At the optB88-vdW//r2SCAN+rVV10 level, the reaction [C5H7N2]* + Mo(CO)6 → [C5H7N2]Mo(CO)5* + CO at a full inhibitor layer of 1,3-dimethylimidazol-2-ylidene (bound by IMe → C5H7N2* + ½ H2; 3.4 per nm²) on clean (100) surface of TiN (1.78 nm² supercell) (remark: not checked against measurements; from a constrained structure, not a true saddle; its electronic state is in doubt; the adsorbed precursor is ionized, so this holds only at about one per cell) shows an activation barrier (from the adsorbed state) of 3.50 eV. According to rev-vdW-DF2//r2SCAN+rVV10, the reaction O-[C4H12NSi]* + MoCl5 → O-MoCl4* + [C4H12NSi]Cl at a full inhibitor layer of bis(dimethylamino)dimethylsilane (bound by SiMe2(NMe2)2 + H* → SiC4H12N* + C2H7N; 2.0 per nm²) on amorphous MoO3 with 4.1 OH per nm² (a model of molybdenum's native oxide) (1.46 nm² cell) (remark: not checked against measurements; a structure isn't fully relaxed; one patch of a glass that a learned potential made) has an activation barrier (from the adsorbed state) of 0.83 eV. According to r2SCAN+rVV10, the reaction MoO2Br2 → MoOBr2* + O* on clean c-TaN(100), distorted (1.54 nm² supercell) (remark: this method missed its lab check on barriers; a higher saddle may lie on the way; its electronic state is in doubt; other bonds change too; the ideal slab's distortion is peculiar to this cell; the saddle may be that of another motion) has an activation barrier (from the adsorbed state) of 1.21 eV and a transition-state energy (relative to the separated reactants) of -5.55 eV. At the r2SCAN+rVV10 level, the reaction N-H* + MoCl5 → N-MoCl4* + HCl at a full inhibitor layer of phenol (bound by phenol → C6H5O* + H*; 1.7 per nm²), less one molecule per cell, on amorphous Si3N4 with 4.3 NH2 and 4.3 NH per nm² (1.16 nm² cell) (remark: not checked against measurements; its edge-sharing tetrahedra may be unusually reactive; its electronic state is in doubt; one patch of a glass that a learned potential made; the slab has a lower form) shows an activation barrier (from the adsorbed state) of 0.63 eV.